DFT results

With r²SCAN, we obtain for the (101) surface of Nb4Ta3Ag8SbO24 [I4/mmm] (remark: perhaps lowered by a distortion) a surface energy of 1.08 J/m².
With r²SCAN, we obtain for the (110) surface of Rb2GeS3 [C2/m] a surface energy of 0.19 J/m².
Calculations on the (321) surface of Zn4Rh4Ba3 [I-43m] with r²SCAN yield a surface energy of 1.03 J/m².
Calculations on the (101) surface of KH3FPO4 [P2_1/c] with r²SCAN yield a surface energy of 0.21 J/m².
With r2SCAN+rVV10, we obtain for the (0001) surface of Hf3O [R-3c] a surface energy of 2.28 J/m².
Calculations on the (11-20) surface of MgZn4S5 [P3m1] with r²SCAN yield a surface energy of 0.51 J/m².
Calculations on the (001) surface of ZrLa2N [Immm] with r2SCAN+rVV10 yield a surface energy of 0.67 J/m².
With r2SCAN+U, we obtain for the (010) surface of FeLiSi3O8 [P-1] a surface energy of 0.94 J/m².